Computed values

Formula & Space group & Case & Theory & Remark & Result \\
\hline
Si$_2$Ti & Fddd & $\mathrm{Ta_{Si}}$ defect & RPBE on r²SCAN geometries & not checked against measurements & solution energy of Ta relative to bulk Ta and bulk Si 1.48 eV \\
TaN & P-6m2 & B trapped at a vacancy of Ta, B next to 2 N, including the vacancy's formation, B taken from α-rhombohedral B, removed Ta referred to the pure element & r²SCAN+rVV10 on rescaled r²SCAN geometries & not checked against measurements & dissolution energy neglecting zero-point vibrations 5.27 eV \\
Ru interstitial in a-Zr$_2$Al$_2$O$_7$ & - & in charge state +3, E$_F$ = (E$_{VBM}$ + E$_{CBM}$)/2, averaged over the most favourable site per cell & DD-PBE0 on r²SCAN geometries & not checked against measurements; a learned potential made the glass & dissolution energy with respect to a free Ru atom -3.40 eV \\
AlCTi$_2$ & P6$_3$/mmc & one B atom captured by the Ti monovacancy, 3-fold C-coordinated B, relative to the defect-free host, chemical potentials of α-rhombohedral B and pure Ti & RPBE on rescaled r²SCAN geometries & not checked against measurements & dissolution energy neglecting zero-point vibrations 3.74 eV \\
Mo$_3$Si & Pm-3n & one O atom captured by the Mo monovacancy, O neighbouring 1 Si and 2 Mo, vacancy creation included, O from H$_2$O precursor giving off H$_2$, Mo removed to its elemental phase & r²SCAN+rVV10 on rescaled r²SCAN geometries & not checked against measurements & dissolution energy neglecting zero-point vibrations 3.17 eV; solution energy E$_{sol}$ with r²SCAN ZPE 2.94 eV \\
NNb$_2$ & P-31m & $\mathrm{Co_{Nb}}$ defect & RPBE on r²SCAN geometries & not checked against measurements & solution energy of Co relative to bulk Co and bulk Nb 2.28 eV \\
NZr & Fm-3m & $\mathrm{Mn_{N}}$ defect, element-rich limits at μ$_i$ = μ$_i$(pure element) or where a vacancy formation energy reaches zero, other compounds neglected & PBEsol on r²SCAN geometries & not checked against measurements & solution energy of Mn under Zr-rich conditions, relative to bulk Mn 4.03 eV; solution energy of Mn under N-rich conditions, relative to bulk Mn 7.00 eV \\
amorphous SiO2 of ordinary density, built by bond switching & - & one N2 molecule, at one cell's lowest site, centred 3.06 Å from the nearest atom of the undisturbed glass, closest contact N to O 2.94 Å & r²SCAN+rVV10 & not checked against measurements; the glass is a bond-switching model & solution energy (relative to the free gas, negative if bound) -0.29 eV; ZPE correction to E$_{sol}$ 0.03 eV \\
hydrogenated amorphous silicon, with 10% H (modelled as H12Si108) & - & one NO molecule, at one cell's lowest site, centred 2.33 Å from the nearest atom of the undisturbed glass, closest contact N to H 2.24 Å & r²SCAN+rVV10 & not checked against measurements; a learned potential made the glass; the search can miss sites where the gas takes an electron or reacts; for the intact gas, which may also react with the glass & solution energy (relative to the free gas, negative if bound) -0.21 eV; ZPE correction to E$_{sol}$ 0.03 eV \\
Mo interstitial in a-Cu$_{50}$Zr$_{50}$ & - & seeded in the largest open-volume sites and relaxed, site-averaged & PBEsol on r²SCAN geometries & not checked against measurements; a learned potential made the glass & solution energy relative to bulk Mo 0.75 eV; formation energy of the saddle-point configuration of the lowest-barrier hop, with μ_Mo = E(bulk Mo) 1.74 eV \\
Au & Fm-3m & one oxygen atom captured by a single vacancy, O coordinated by 3 Au, vacancy formation energy included, O from H$_2$O releasing H$_2$ & RPBE on rescaled r²SCAN geometries & not checked against measurements & dissolution energy neglecting zero-point vibrations 3.78 eV; solution energy E$_{sol}$ with r²SCAN ZPE 3.54 eV \\
SiTi & Pnma & one N atom captured by the Ti monovacancy, N neighbouring 2 Si and 3 Ti, vacancy creation included, N from NH$_3$ precursor giving off H$_2$, Ti removed to its elemental phase & RPBE on rescaled r²SCAN geometries & not checked against measurements & dissolution energy neglecting zero-point vibrations 4.24 eV; solution energy E$_{sol}$ with r²SCAN ZPE 3.82 eV \\
NiSi & Pnma & N trapped at a vacancy of Si, N next to 2 Si and 2 Ni, one Ni atom moved from its own site to a site of Si, including the vacancy's formation, N taken from N2 gas, removed Si referred to the pure element & r²SCAN+rVV10 on rescaled r²SCAN geometries & not checked against measurements & dissolution energy neglecting zero-point vibrations 2.85 eV; solution energy E$_{sol}$ with r²SCAN ZPE 2.89 eV \\
an extra Y atom in hydrogenated amorphous silicon carbonitride (SiCN:H) with 39% H & - & charge +1, Fermi level at mid-gap, mean over cells' lowest sites & HSE06 on r²SCAN geometries & not checked against measurements; the glass is a bond-switching model & dissolution energy with respect to a free Y atom -4.88 eV \\
CTi & Fm-3m & one B atom captured by the Ti monovacancy, B next to 4 C, host C displaced off the lattice sites, including the vacancy's formation, B taken from α-rhombohedral B, removed Ti referred to the pure element & r²SCAN & not checked against measurements & dissolution energy neglecting zero-point vibrations 5.39 eV \\
an extra Cu atom in amorphous Al3O3N & - & charge +2, Fermi level at mid-gap, mean over cells' lowest sites & r²SCAN+rVV10 on r²SCAN geometries & not checked against measurements; a learned potential made the glass; charge or spin leaves the guest in some cells; the glass settled further in some cells & solution energy relative to bulk Cu 2.31 eV; dissolution energy with respect to a free Cu atom -1.82 eV \\